Simulation summary

1. amorphous-state ZrF4, top Zr atom (originally bonded to 6 F) carrying 1 I (the surface has 1 F fewer), 1.39 nm^2 surface supercell: r2SCAN+rVV10 (remark: one site of one small amorphous model) Bader charge of the Zr atom 2.70 e, outward displacement of the Zr atom 0.00 Å, length of the Zr atom's shortest bond to the surface 2.02 Å, number of the Zr atom's remaining bonds to the surface 5
2. fluorinated m-ZrO2(-111) with 18.0 F/nm², top Zr atom (originally bonded to 6 F; already out on the surface, 6.4 Å from its lattice site) carrying 1 TMEDA (TMEDA = tetramethylethylenediamine), for a reconstructed variant of the surface, lateral cell area 1.33 nm²: r2SCAN+rVV10 (remark: the surface has many rebuilt forms, and lower ones may exist; the surface is metastable, as it has a lower form) Bader charge of the Zr atom 2.75 e, total Bader charge of the ligands 0.30 e, outward displacement of the Zr atom -1.35 Å, length of the Zr atom's shortest bond to the surface 2.09 Å, number of the Zr atom's remaining bonds to the surface 4